Crystal & Space group & Case & Method & Remark & Result \\
\hline
wurtzite BeO & P6$_3$mc, No. 186 & interstitial P atom & DD-RSH-CAM & the guest may have taken a host atom's site; this charge state isn't settled & distance from the P atom to its nearest neighbour, O (charge +3) 1.59 Å; distance from the P atom to its nearest neighbour, Be (charge -3) 1.90 Å \\
ZrO$_2$ & Pca2$_1$, No. 29 & substitutional P on the Zr site & hybrid DFT (HSE06) & - & distance from the P atom to its nearest neighbour, O (charge +1) 1.54 Å; displacement of the P atom from the lattice site (charge +1) 0.79 Å; distance from the P atom to its nearest neighbour, O (charge -1) 1.64 Å; displacement of the P atom from the lattice site (charge -1) 0.61 Å \\